According to r²SCAN, the Y$_2$Sc$_2$Ge$_2$N (100) surface (space group I4/mmm) (slab thickness = 6.4 Å) has a D(E) averaged from about 0.2 eV below to about 0.2 eV above E$_F$ of 0.806 states/eV per atom.
According to r²SCAN, the (110) surface of ScHfRhZn (space group P4mm) (9.1 Å film) has a D(E) averaged from about 0.2 eV below to about 0.2 eV above E$_F$ of 0.662 states/eV per atom.